Calculated properties

hexagonal niobium diboride (P6/mmm, hexagonal), diffusion of interstitial Au / r²SCAN (remark: not checked against measurements; the ideal crystal is unstable in this method) / relative energy of the true interstitial configuration, referenced to the most stable configuration with the atom on a host site 4.60 eV
cubic trinickel silicide (Pm-3m, cubic), diffusion of interstitial Ru / RPBE on r2SCAN geometries (remark: not checked against measurements) / relative energy of the true interstitial configuration, referenced to the most stable configuration with the atom on a host site 0.86 eV
hexagonal Ta5N6 (P63/mcm, hexagonal), diffusion of interstitial Zr / PBEsol on r2SCAN geometries (remark: not checked against measurements) / relative energy of the true interstitial configuration, referenced to the most stable configuration with the atom on a host site 0.00 eV
hexagonal tantalum nitride (P-62m, hexagonal), diffusion of interstitial Si / r²SCAN (remark: not checked against measurements) / relative energy of the true interstitial configuration, referenced to the most stable configuration with the atom on a host site 2.43 eV